Calculated properties

We ran SCAN+rVV10 on GaAlAs2 [P2/m, No. 10] (remark: doubtful: it includes the strain energy of another functional's geometry) and found that its formation enthalpy is -0.25 eV per atom.